First-principles data

Formula & Space group & System & lab value & Functional & Remark & Result \\
\hline
WMoS2Se2 & P3m1 & - & - & PBE+D3(BJ) & - & lattice constant a 3.221 Å; lattice constant c 12.52 Å \\
Hf3ZrTeS4Se3 & Cm & - & - & PBE+D3(BJ) & - & energy of mixing from Hf3ZrS5Se3 and Hf3ZrTe5Se3 in the Cm structure 2.071 meV/atom \\
TaRuNiAl & P4mm & (110) surface, 8.4 Å film & - & WC & - & work function 4.50 eV \\
LaI2 (lanthanum iodide) & I4/mmm, #139 & freestanding sheet, 3 layers thick & - & revPBE & - & density of states within about 0.2 eV of the Fermi level 0.321 states/eV per atom \\
LiH2OBr & Cmcm & Te substituting for Br, 25% Te & - & DFT-r2SCAN & doubtful & net spin moment of the cell 1 μB; largest spin moment on one atom 0.450 μB \\
Y2O3 (yttrium oxide) & R-3c, #167 & - & Y2O3 (cubic, Ia-3): band gap = 5.6 eV & HSE06@PBE & - & calculated smallest direct gap 6.198 eV \\
PdAl intermetallic & - & (001) slab, approx. thickness 7 Å, Ge instead of the outermost Al & - & RPBE & - & work function 4.18 eV \\
In8Te2Se3S3 & P3m1, #156 & - & - & PBE+D3(BJ) & - & formation energy -0.45 eV per atom \\
Sn2GeSi & R-3m, #166 & point defect Ga_Ge, 25% Ga-doped & - & DFT-PBEsol & - & density of states within about 0.4 eV of the Fermi level 0.187 states/eV per atom \\
NbWMo2S8 (niobium tungsten molybdenum sulfide) & P1, #1 & point defect V_S^0 (site 6 of 8), 24-atom supercell, elemental reference states & - & PBE+rVV10L & doubtful: it includes the strain energy of another functional's geometry & formation energy 2.78 eV \\
Cu6As2P3Br3 & R3 & Si substituting for As (site 1 of 2), 1 in 4 & - & DFT-PBE & doubtful: the moment doesn't fit the electron count, so bands are partly filled on this k-mesh & net spin moment of the cell 0.899 μB; largest spin moment on one atom 0.069 μB \\
δ-WN & P-6m2 & (11-20) surface, 7.1 Å film & - & DFT (LDA) & - & surface energy 2.30 J/m² \\
Cd2MgPAs(11-20) surface & P3m1, #156 & 8.4 Å thin film & - & DFT-PBEsol & - & ionization energy 4.50 eV \\
VCrBr6 (vanadium chromium bromide) & - & freestanding sheet & - & DFT-HSE06 & - & magnetic moment 0.62 μB per atom \\
α-AlLiO2(11-20) surface & - & 7.1 Å thin film & - & PBE+D3(BJ) & - & electron affinity 2.40 eV \\
K2NiO2 (potassium nickel oxide) & I4/mmm, #139 & - & - & DFT-PBE & - & magnetic moment 0.40 μB per atom \\